Crystal; System; Theory; Remark; Nearest Al neighbour distance from the W solute [Å]; V_Vor(W solute) [Å^3]
Al₃Sc(111)/SiO₂(0001) coincidence interface (α-quartz, O-terminated), W on Sc site; most stable site, one solute atom per 0.87 nm², matched at 3:4 surface cells, rotated by 30°, SiO2 strained by 1.7% and 1.7%; DFT-r2SCAN; "an idealized interface, with no sites tried inside the SiO2; the partner has distorted; a lower structure may exist"; 2.70; 15.9